| Crystal | Symmetry | Case | Method | Density of states within about 0.2 eV of the Fermi level [states/eV per atom] | Spin polarisation near the Fermi level [%] | Largest spin moment on one atom [μB] |
|---|---|---|---|---|---|---|
| Fe2NiPt | #10 | uniaxial ε_[010] = +3%, ε⊥ = 0 | WC | 0.991 | -64.93 | 2.902 |